First-principles data

Within HSE06+D3(BJ)//r2SCAN+rVV10, a 6-atom Fe cluster on bare GaN(10-10) (lowest form found, unreacted with the surface) (remark: the same calculation in r2SCAN+rVV10 missed its lab check; a larger cell may hold a lower, longer shape; the flat form isn't level) is found to have a per-atom atomisation energy of the adsorbed cluster into gas-phase atoms, leaving the clean slab of 2.89 eV. Within r2SCAN+rVV10, an adsorbed Bi2 cluster on the basal plane of monolayer 1T-SnS2 (lowest-energy structure found, unreacted with the surface) (remark: this method missed its lab check) is found to have a per-atom atomisation energy of the adsorbed cluster into gas-phase atoms, leaving the clean slab of 1.31 eV. a 4-atom rhodium nucleus on the clean monoclinic ZrO2(-111) surface (lowest-energy structure found, unreacted with the surface) was studied in HSE06+D3(BJ)//r2SCAN+rVV10 (remark: the same calculation in r2SCAN+rVV10 missed its lab check), where its per-atom atomisation energy of the adsorbed cluster into gas-phase atoms, leaving the clean slab equals 3.19 eV and its energy cost of dividing into two surface-bound clusters with 2 and 2 atoms equals 0.76 eV. Within rev-vdW-DF2, Ni_2 on a bare (110)-oriented rutile TiO2 substrate (lowest-energy structure found, unreacted with the surface) (remark: the same calculation in r2SCAN+rVV10 missed its lab check; the program warned about an electronic state; depends on the slab's thickness) is found to have a per-atom atomisation energy of the adsorbed cluster into gas-phase atoms, leaving the clean slab of 2.90 eV.